Computed values

LiN3·H2O in P63/mcm by r²SCAN => per-atom electron population of the occupied O(2p) states 5.1, band center ε_2p − E_VBM of occupied O states -4.88 eV, per-atom electron population of the occupied N(2p) states 3.3, band center ε_2p − E_VBM of occupied N states -4.53 eV, per-atom electron population of the occupied H(1s) states 0.4, band center ε_1s − E_VBM of occupied H states -8.08 eV